Calculated properties

crystal & system & method & remark & result \\
\hline
Si-Br hydrolysis (aq., HF-assisted, Si(SiH$_3$)$_3$-Br cluster for post-halogen-etch Si) & 3 further explicit waters, etchant at 1 mol/L, associative path & LC-ωPBE-D3(BJ)/SMD//B3LYP-D4 & this method missed its lab check; another of the molecules may react from a side branch more easily; rough, as its top isn't a saddle & ΔG‡ at 25 °C (maximum rise in G from the reactants or any prior minimum) 37.9 kJ/mol; log10 of the per-bond transition state theory rate in s⁻¹ at 25 °C in 1 M etchant 6.2 \\
H$_3$PO$_4$-promoted cleavage of the Si-O bond of SiF$_3$-OPO(OH)$_2$ by water in aqueous solution (cluster model of phosphosilicate glass) & 3 further explicit waters, etchant at 1 mol/L, associative path & ωB97M-V/SMD//B3LYP-D4 & this method missed its lab check & Gibbs free energy barrier at 25 °C (largest rise from the reactants or any preceding minimum, including off-path minima) 43.7 kJ/mol; log10 of the per-bond transition state theory rate in s⁻¹ at 25 °C in 1 M etchant 5.1 \\
the aqueous cleavage of the Si-O bond of Si(CH3)(OH)2-OSiH3 (a cluster model of a low-k organosilicate) by water & 1 further explicit water, in pure water, direct path with no adduct & ωB97M-V/C-PCM//B3LYP-D4 & this method missed its lab check & ΔG‡ at 25 °C (maximum rise in G from the reactants or any prior minimum) 131.1 kJ/mol; lg(k/s⁻¹) per bond from Eyring theory in pure H2O at 25 °C -10.2 \\
aqueous HO$_2$⁻ oxidizing the Si-Si bond of the silicon model cluster SiH$_3$-SiH$_3$ & 1 further explicit water, etchant at 1 mol/L, an alternative to the lowest path found, multistep oxidation & DLPNO-CCSD(T)/CBS//B3LYP-D4 plus ωB97M-V/SMD solvation & this method missed its lab check; with so few waters the barrier may be far off & ΔG‡ at 25 °C (maximum rise in G from the reactants or any prior minimum) 32.4 kJ/mol \\
rupture of the Si–N linkage of Si(NH$_2$)$_2$(OH)–NHSiH$_3$ (a molecular model of silicon nitride) on reaction with the F⁻ ion in water & 4 further explicit waters, etchant at 1 mol/L, an alternative to the lowest path found, associative path & ωB97M-V/C-PCM//B3LYP-D4 & this method missed its lab check; ωB97M-V's Si-N barriers are far below those from measured etch rates & ΔG‡ at 25 °C (maximum rise in G from the reactants or any prior minimum) 93.1 kJ/mol \\
the aqueous oxidation of the Si-Si bond of SiH(OH)-Si on an edge of a ten-atom cage cut from silicon and capped with H, as on a (100) face (a cluster model of silicon) by H2SO5 & 3 further explicit waters, etchant at 1 mol/L, its parts already together, multistep oxidation & ωB97M-V/C-PCM//B3LYP-D4 & this method missed its lab check & ΔG‡ at 25 °C (maximum rise in G from the reactants or any prior minimum) 118.2 kJ/mol; lg(k/s⁻¹) per bond from Eyring theory at 25 °C and c(preassociated etchant) = 1 mol/L -7.9 \\
the aqueous cleavage of the Si-Si bond of SiF3-Si(OH)3 (a cluster model of silicon) by HF2⁻ & 3 further explicit waters, etchant at 1 mol/L, associative path & PBE0-D3(BJ)/SMD//B3LYP-D4 & this method missed its lab check & ΔG‡ at 25 °C (maximum rise in G from the reactants or any prior minimum) 72.4 kJ/mol; log10 of the per-bond transition state theory rate in s⁻¹ at 25 °C in 1 M etchant 0.1 \\
breaking of the Si–O bond by an aqueous OH⁻ ion in a Si(OSiH$_3$)$_2$(NH$_2$)-OSiH$_3$ cluster representing silicon oxynitride & 3 further explicit waters, etchant at 1 mol/L, associative path & ωB97M-V/SMD//B3LYP-D4 & this method missed its lab check; probably overstates the barrier, as another protonated group would leave first & Gibbs free energy barrier at 25 °C (largest rise from the reactants or any preceding minimum, including off-path minima) 45.1 kJ/mol \\
aqueous oxidation of the Si-H bond of Si(CH3)3-H (a cluster model of hydrogen-rich SiC or SiCO) by HO2⁻ & 3 further explicit waters, etchant at 1 mol/L, an alternative to the lowest path found, one-step oxidation & ωB97M-V/C-PCM//B3LYP-D4 & this method missed its lab check & ΔG‡ at 25 °C (maximum rise in G from the reactants or any prior minimum) 110.5 kJ/mol \\
aqueous cleavage of the Si-Si bond of SiH2(NH2)-SiH3 (a cluster model of silicon-rich nitride) by water & 3 further explicit waters, in pure water, associative path & r²SCAN-D4/SMD//B3LYP-D4 & this method missed its lab check & ΔG‡ at 25 °C (maximum rise in G from the reactants or any prior minimum) 68.1 kJ/mol; lg(k/s⁻¹) per bond from Eyring theory in pure H2O at 25 °C 0.9 \\
the aqueous cleavage of the Ge-O bond of Ge(GeH3)3-OGeH3 (a cluster model of germanium's native oxide) by F⁻ & 3 further explicit waters, etchant at 1 mol/L, associative path & ωB97M-V/SMD//B3LYP-D4 & this method missed its lab check; rough, as its top isn't a saddle & ΔG‡ at 25 °C (maximum rise in G from the reactants or any prior minimum) 84.2 kJ/mol; log10 of the per-bond transition state theory rate in s⁻¹ at 25 °C in 1 M etchant -2.0; log10 of the dilute-limit bimolecular TST rate constant per bond in M⁻¹ s⁻¹ at 25 °C -2.0 \\
oxidation of the Si-H bond of SiH(NH$_2$)$_2$-H by the HO$_2$⁻ anion in aqueous solution, SiH(NH$_2$)$_2$-H modelling H-rich nitride or polysilazane & 3 further explicit waters, etchant at 1 mol/L, multistep oxidation & PBE0-D3(BJ)/SMD//B3LYP-D4 & this method missed its lab check; probably overstates the barrier, as another protonated group would leave first & ΔG‡ at 25 °C (maximum rise in G from the reactants or any prior minimum) 62.9 kJ/mol; log10 of the per-bond transition state theory rate in s⁻¹ at 25 °C in 1 M etchant 1.8 \\